First-principles data

compound & space group & system & functional & remark & result \\
\hline
beta-SiC & - & Ag dopant on a Si site (Ag$_{Si}$), 3C polytype, charge +1, spin 1, about C3v symmetry, nucleus: Si with 4 C at 1.87 to 1.89 Å, 3.76 Å from the atom with the most spin, mean of 3 alike & PBEsol on HSE06 geometries & the isotropic part lacks core polarization & ²⁹Si isotropic hyperfine coupling constant -1.52 MHz; b(²⁹Si) (A∥ = a + 2b) -0.37 MHz \\
O vacancy close to the o-Hf$_{0.5}$Zr$_{0.5}$O$_{2}$(100)/a-Al$_{2}$O$_{3}$ heterointerface & - & 2.3 Å into the amorphous Al2O3 from interface 1, total charge 0, reaction: the O vacancy + H2 → 2 H on its cations & RPBE + transition-state theory with a kT/h prefactor & one path at one site in one model; not checked against measurements & log10 of the forward rate constant (s⁻¹) from the ZPE-corrected barrier at 125 °C 2.9; log10 of the forward rate constant (s⁻¹) from the ZPE-corrected barrier at 400 °C 7.2; zero-point-corrected log10 of the reverse reaction rate in s⁻¹ at 125 °C -11.1; zero-point-corrected log10 of the reverse reaction rate in s⁻¹ at 400 °C -1.0 \\
the reaction AlH(CH3)2* → Al(CH3)2* + H* on Al-terminated γ-TiAl(110) precovered with 3.7 CH3CH(CH3)O per nm² & - & 1.37 nm² cell & optB88-vdW//rev-vdW-DF2 & this method puts whole depositions too far uphill; an adsorbed state may be short-lived; the layer rearranges into a higher form than its reference, and a lower one may exist; the search may have missed a lower arrangement of the layer & Δ$_{r}$E for separately adsorbed species -0.82 eV \\
interstitial-type In defect near the boundary of non-crystalline Al$_{2}$O$_{3}$ on non-crystalline InGa$_{3}$Zn$_{2}$O$_{8}$ & - & 5.7 Å into the amorphous InGa3Zn2O8 from interface 2, bonded to 6 O at charge +3, bonded to 1 In + 3 O at charge +1, Fermi level at the VBM of amorphous InGa3Zn2O8, against tetragonal In & hybrid DFT (HSE06) & one site in one model; not converged with the cell's size; a hybrid's energy for a metal is a doubtful reference; not checked against measurements & formation energy of the defect with charge q = +3 -7.92 eV \\
conversion of adsorbed Ir(acac)3 into adsorbed Ir(CH$_{3}$C(O)CC(CH$_{3}$)O)(acac)2 plus adsorbed H on Ir(111) covered beforehand with 3.7 NH per nm² & - & 1.61 nm² cell, acac: acetylacetonate & harmonic transition-state theory on optB88-vdW//rev-vdW-DF2 & the same calculation in rev-vdW-DF2 missed its lab check on clean surfaces' barriers; the layer has a lower arrangement that the search missed; the layer rearranges into a higher form than its reference, and a lower one may exist; the search may have missed a lower arrangement of the layer; may be too fast, as any rise to the separated fragments isn't counted & log10(k$_{1}$/s⁻¹), forward step, T = 200 °C 6.8; log10(k$_{1}$/s⁻¹), forward step, T = 300 °C 7.9; log10(k$_{1}$/s⁻¹), forward step, T = 400 °C 8.7 \\
amorphous oxide with a metal composition of In:Ga:Zn = 2:3:1 & - & O atom (neighbours Ga at 1.86 Å (which has 4 O), Ga at 1.95 Å (5 O), In at 2.16 Å (4 O); 3.64 Å from the defect) at interstitial H (charge -1; as H on metal; nearest metals In at 1.7 Å, Zn at 2.7 Å, Zn at 2.9 Å, Ga at 3.3 Å and Ga at 3.8 Å) & DFT (r2SCAN) & not checked against measurements; a learned potential made the glass; usually not the lowest form at this charge; includes a lasting rearrangement of the glass; without the cell's charged background, about 0.2 eV higher per unit of positive charge; with the core hole its sign may differ & O 1s BE shift (initial state only) vs. mean O BE of the defect-free film 0.31 eV; initial-state O 1s core-level binding energy shift relative to the same atom in the defect-free structure 1.32 eV \\
an extra Mo atom in amorphous GeSe & - & mean over cells' lowest sites & r2SCAN+rVV10 on r2SCAN geometries & not checked against measurements; a learned potential made the glass; an electronic state is unsure; inside a band & (6+/5+) transition level above the valence band -0.55 eV \\
beta-Ga2O3 & C2/m & P on O's site, on the O site with 4 Ga neighbours at a mean 2.01 Å, net spin 1 μB at charge +4 and 0 μB at charge +3 & DFT (r2SCAN) & it has rearranged away from the named sites; one charge is never the lowest (negative U); the same atoms are lower as another defect; an unsure charge correction & ΔQ (+4/+3) 7.28 amu^½ Å; largest atom displacement on changing charge state, +4/+3 0.78 Å \\
a-GaZnO (Ga:Zn = 1:1) & - & O atom (bonded to 1 Ga and 2 Zn; 3.84 Å from the defect) at interstitial H (charge -1; as H on metal; nearest metals Zn at 1.6 Å, Ga at 1.8 Å, Zn at 2.4 Å, Ga at 3.0 Å and Zn at 3.1 Å) & DFT (r2SCAN) & not checked against measurements; a learned potential made the glass; usually not the lowest form at this charge; without the cell's charged background, about 0.2 eV higher per unit of positive charge; with the core hole its sign may differ & O 1s BE shift (initial state only) vs. mean O BE of the defect-free film -0.71 eV; initial-state O 1s core-level binding energy shift relative to the same atom in the defect-free structure -0.15 eV \\
the reaction Rh(acac)3* → Rh(acac)2* + acac* on Rh(111) precovered with 23.5 B per nm² & - & 1.57 nm² cell, acac: acetylacetonate & optB88-vdW//rev-vdW-DF2 & the same calculation in rev-vdW-DF2 missed its lab check on clean surfaces' barriers; the layer has a lower arrangement that the search missed; the surface itself rearranges; the search may have missed a lower arrangement of the layer; DFT didn't follow the whole path & transition-state level on the energy profile, with the gas-phase reactant as zero -0.93 eV \\
Pt(111) with 0.25 ML O in fcc hollow sites (2×2) & - & etch step HCl(g) → Cl (on 1 Pt) + H (on 1 O) (HCl splitting its H-Cl bond, starting over Pt and O), 1.07 nm² cell & r2SCAN+rVV10 & its electronic state is in doubt & chlorine-hydrogen distance in the transition-state geometry, for the bond that breaks 1.42 Å; ω$_{imag}$ at the TS, lower bound on its absolute value 481 cm^-1 \\
bare β-Si3N4(10-10) & - & B atom (bonded to 3 Cl, and to N of the surface) of intact adsorbed BCl3, coverage 0.76 per nm² & HSE06 ΔSCF on r2SCAN+rVV10 geometries & not checked against measurements; at best metastable, as a reacted form is lower; a bond of the surface opens; less sure, as electrons probably drifted into a level that the hole pulls down & XPS chemical shift of B 1s vs. B bonded to 3 Cl in BCl$_{3}$(g) 0.26 eV \\